According to TASK, interstitial O near the interface of amorphous HfO2 on monolayer MoS2 (0.1 Å into the monolayer MoS2 from interface 1, bonded to 1 S at charge 0, bonded to 1 H + 1 Hf at charge -2) (remark: one site in one model; shallow levels aren't counted; the defect moves or rebonds away from this site) has a stable charge with the Fermi level at the VBM of monolayer MoS2 of 0.00 e and a stable charge with the Fermi level at the CBM of monolayer MoS2 of -2 e.